Simulation summary

According to PBEsol+DMFT, TiPd2 [I4/mmm] (+1% uniaxial strain along [100]) has a largest lasting moment of a d shell in the paramagnet of 0.139 μB, a largest instantaneous moment of a d shell of 1.587 μB and a mass enhancement of the quasiparticles of 1.143.
At the TM level, LaLuCo2Si2 [Imma] (+2.4% uniaxial strain along [100]) shows a density of states within about 0.4 eV of the Fermi level of 0.637 states/eV per atom.
According to PET-OMAD-S+D3(BJ) (machine-learned potential), BiS3Si [P-31m] has a bulk modulus of 34 GPa.
At the DFT (LDA) level, Heusler Co2MnTi [Fm-3m] (fixed MnCo2Sn cell) shows a density of states within about 0.2 eV of the Fermi level of 0.648 states/eV per atom, a mean Fermi velocity of 2.513 10⁵ m/s, a spin polarisation near the Fermi level of 29.87 % and a largest spin moment on one atom of 2.964 μB.